Simulation summary

Formula, Symmetry, Theory, Adsorption energy of N by RPBE [eV]
Lu₃Y₃NiCuGe₄(010) surface, "P2/c, #13", RPBE, -0.94
Ba₃ZnO(100) surface, "Pnma, #62", RPBE, -0.76